- tetragonal ordered Mg0.5Cd0.5S [P-4m2]: PET-MAD-S 1.6 (machine-learned potential) energy of mixing from MgS and CdS in the F-43m structure -1.790 meV/atom
- cubic ordered Mg0.25Cd0.75S [P-43m]: WC (remark: doubtful: it includes the strain energy of another functional's geometry) energy of mixing from MgS and CdS in the F-43m structure 0.609 meV/atom